First-principles data

Crystal  System  Method  Remark  Result
polycrystalline MnP-prototype NiSi wire with a 1-nm nonconductive liner  trench twice as deep as wide, 295 K, diffuse walls, grain length three times the conductor's width  r²SCAN + a Boltzmann-Landauer line model  not checked against measurements; some of the line model's inputs missed their lab checks; the grain boundaries' resistance may not be converged; the grain boundaries' resistance may depend on the cell  R_line per unit length at trench CD = 12 nm 1090 Ω/μm
polycrystalline copper (fcc) interconnect line with a 0.5 nm insulating liner  trench twice as deep as wide, 295 K, diffuse (p = 0) walls, grain length equal to conductor width  LAK + a Boltzmann-Landauer line model  not checked against measurements; some of the line model's inputs missed their lab checks; the grain boundaries' resistance may not be converged; the grain boundaries' resistance may depend on the cell  R_line per unit length at trench CD = 8 nm 1050 Ω/μm; R_line per unit length at trench CD = 10 nm 533 Ω/μm; R_line per unit length at trench CD = 15 nm 162 Ω/μm; R_line per unit length at trench CD = 20 nm 72.2 Ω/μm; R_line per unit length at trench CD = 50 nm 6.53 Ω/μm
polycrystalline hcp Ru interconnect line with a 1 nm nonconducting liner  trench twice as deep as wide, 295 K, diffuse walls, grain length three times the conductor's width  PBEsol + a Boltzmann-Landauer line model  not checked against measurements; some of the line model's inputs missed their lab checks; the grain boundaries' resistance may not be converged  R_line per unit length at trench CD = 12 nm 513 Ω/μm
polycrystalline CsCl-prototype NiAl wire with a 2-nm nonconductive liner  trench twice as deep as wide, 295 K, diffuse (p = 0) walls, grain length equal to conductor width  LAK + a Boltzmann-Landauer line model  not checked against measurements; some of the line model's inputs missed their lab checks; the grain boundaries' resistance may not be converged; the grain boundaries' resistance may depend on the cell  R_line per unit length at trench CD = 10 nm 2610 Ω/μm; R_line per unit length at trench CD = 15 nm 600 Ω/μm; R_line per unit length at trench CD = 20 nm 242 Ω/μm; R_line per unit length at trench CD = 50 nm 19.9 Ω/μm
polycrystalline fluorite NiSi2 interconnect line with no liner  trench twice as deep as wide, 295 K, diffuse (p = 0) walls, grain length equal to conductor width  LAK + a Boltzmann-Landauer line model  not checked against measurements; some of the line model's inputs missed their lab checks; the grain boundaries' resistance may not be converged  R_line per unit length at trench CD = 8 nm 6440 Ω/μm; R_line per unit length at trench CD = 10 nm 3430 Ω/μm; R_line per unit length at trench CD = 15 nm 1110 Ω/μm; R_line per unit length at trench CD = 20 nm 511 Ω/μm; R_line per unit length at trench CD = 50 nm 48.6 Ω/μm
polycrystalline rhodium (fcc) interconnect line with a 1 nm insulating liner  trench twice as deep as wide, 295 K, diffuse walls, no grain boundaries  PBEsol + a Boltzmann-Landauer line model  not checked against measurements; some of the line model's inputs missed their lab checks  R_line per unit length at trench CD = 12 nm 272 Ω/μm
polycrystalline bcc Mo interconnect line with a 2 nm nonconducting liner  trench twice as deep as wide, 295 K, diffuse (p = 0) walls, grain length equal to conductor width  r²SCAN + a Boltzmann-Landauer line model  not checked against measurements; some of the line model's inputs missed their lab checks; the grain boundaries' resistance may not be converged  R_line per unit length at trench CD = 10 nm 2550 Ω/μm; R_line per unit length at trench CD = 15 nm 573 Ω/μm; R_line per unit length at trench CD = 20 nm 227 Ω/μm; R_line per unit length at trench CD = 50 nm 18.3 Ω/μm
polycrystalline bcc W interconnect line with a 0.5 nm nonconducting liner  trench twice as deep as wide, 295 K, diffuse (p = 0) walls, grain length equal to conductor width  LAK + a Boltzmann-Landauer line model  not checked against measurements; some of the line model's inputs missed their lab checks  R_line per unit length at trench CD = 8 nm 3960 Ω/μm; R_line per unit length at trench CD = 10 nm 1980 Ω/μm; R_line per unit length at trench CD = 15 nm 593 Ω/μm; R_line per unit length at trench CD = 20 nm 261 Ω/μm; R_line per unit length at trench CD = 50 nm 22.9 Ω/μm
polycrystalline CsCl-prototype RuAl wire with a 1-nm nonconductive liner  trench twice as deep as wide, 295 K, diffuse walls, grain length a third of the conductor's width  r²SCAN + a Boltzmann-Landauer line model  not checked against measurements; some of the line model's inputs missed their lab checks; the grain boundaries' resistance may not be converged; a grain boundary is taken without spin, though a magnetic state lies lower; another form of a grain boundary would change it  R_line per unit length at trench CD = 12 nm 2410 Ω/μm
polycrystalline C54 TiSi2 interconnect line with no liner  trench twice as deep as wide, 295 K, diffuse (p = 0) walls, grain length equal to conductor width  LAK + a Boltzmann-Landauer line model  not checked against measurements; some of the line model's inputs missed their lab checks  R_line per unit length at trench CD = 8 nm 3680 Ω/μm; R_line per unit length at trench CD = 10 nm 1980 Ω/μm; R_line per unit length at trench CD = 15 nm 662 Ω/μm; R_line per unit length at trench CD = 20 nm 311 Ω/μm; R_line per unit length at trench CD = 50 nm 32.0 Ω/μm
a polycrystalline fcc Al interconnect line with a 1 nm nonconducting liner  trench twice as deep as wide, 295 K, diffuse walls, grain length three times the conductor's width  PBEsol + a Boltzmann-Landauer line model  not checked against measurements; some of the line model's inputs missed their lab checks  R_line per unit length at trench CD = 12 nm 302 Ω/μm